Simulation summary

A sheet of InTe (P63/mmc) (3 layers) was studied in PBEsol+D3, where its electron affinity equals 4.04 eV.
Within PBEsol, the rhombohedral Na1 S2 Y1 (11-20) surface (R-3m) (3.9 Å thin film) is found to have an electron affinity of 2.52 eV.
The (001) surface of rock-salt CdS (Fm-3m) (10.8 Å film) was studied in vdW-DF2, where its electron affinity equals 5.16 eV. Experiment gives CdS (P63mc) an electron affinity of 4.5 eV.
The (11-20) surface of In2AlAsSb2 (P3m1) (6.7 Å film) was studied in PBE, where its electron affinity equals 4.50 eV.
A sheet of InGaSSe (P63mc) (2 layers) was studied in r2SCAN+D3(BJ) (remark: doubtful), where its electron affinity equals 4.45 eV.
Within LDA, a sheet of Sn3GeSe8 (P-3m1) (1 layer) is found to have an electron affinity of 5.59 eV.
the orthorhombic O4 Sn1 Ti1 (0 1 0) surface (Cmmm) (13.4 Å thin film) was studied in PBE, where its electron affinity equals 5.47 eV.
Within HSE06@PBE, a sheet of orthorhombic Ge1 Hg2 O4 (Fddd) (thickness 1 layer) is found to have an electron affinity of 4.07 eV.